* TiGeSi in C2/c, no. 15, (130) slab: LDA specific surface energy 1.8 J m⁻²
* Mn$_2$Pt$_5$Zn in Pbam, no. 55: r²SCAN magnetization M 1.1 μ_B/atom
* MgHgSe$_2$ in I$\bar{4}$2d, no. 122, (102) slab: r²SCAN specific surface energy 0.3 J m⁻²
* La$_4$FeSi$_5$O$_{18}$ in Pm, no. 6: r²SCAN V/N 14 A^3/atom
* LiIrIn$_2$ in Fm$\bar{3}$m, no. 225: r²SCAN rigidity modulus 44 GPa, elastic modulus (E) 116 GPa
* MgCdSe$_2$ in P$\bar{4}$m2, no. 115, temperature: 300, carriers: electrons, doping: 19: strained cells' stresses (r²SCAN+rVV10) longitudinal modulus M passed to AMSET 73 GPa
* Co$_2$As$_2$O$_5$ in Pccn, no. 56: r²SCAN+U calculated band gap E$_g$ 2.4 eV
* HfAu$_3$ in Pmmn, no. 59: r²SCAN magnetization M 0.0 μ_B/atom